Calculated properties

* amorphous-phase InGaZnO<sub>4</sub>, O atom (bonded to 1 In and 2 Ga; 2.49 Å from the defect) at interstitial H (charge -1; as H on metal; nearest metals Ga at 1.9 Å, In at 1.9 Å, Ga at 3.2 Å, Ga at 3.2 Å and Ga at 3.4 Å): LAK on r2SCAN geometries (remark: such values missed their lab check; a learned potential made the glass; usually not the lowest form at this charge; includes a lasting rearrangement of the glass) quadrupole coupling C_Q of ¹⁷O 4.36 MHz